Computed values

Crystal, Case, Theory, Remark, Shortest lattice parameter of the pseudocubic cell [Å], Middle pseudocubic lattice parameter [Å], Long-axis lattice parameter of the pseudocubic cell [Å]
non-polar orthorhombic (Pbcn) HfO2 with Ti on 6.25% of the cation sites, "clamped to the polar phase's (001) plane at -1% biaxial strain, in its own lowest orientation, one quasi-random Hf30Ti2O64 cell", DFT-LDA, not checked against measurements, 4.908, 5.118, 5.593
P21/c monoclinic phase of HfO2 with Y dopants at 6.25% of cation sites and charge-neutralizing O vacancies at 1.56% of sites, "clamped to the polar phase's (001) plane at -1% biaxial strain, in its own lowest orientation, one quasi-random Hf30Y2O63 cell", r2SCAN meta-GGA, not checked against measurements, 4.995, 5.208, 5.337
"Pca2₁ HfO2 with 3.12% Ba on cation sites, compensated by vacancies on 1.56% of O sites", "clamped to the polar phase's (111) plane at -3% biaxial strain, in its own lowest orientation, one quasi-random Hf31BaO63 cell", r2SCAN+rVV10, not checked against measurements, 4.965, 5.014, 5.184
Pca2₁ Hf0.5Zr0.5O2 with 6.25% Ce on the cation sites, "clamped to the polar phase's (111) plane at -1% biaxial strain, in its own lowest orientation, one quasi-random Hf15Zr15Ce2O64 cell", r2SCAN meta-GGA, not checked against measurements, 5.066, 5.095, 5.256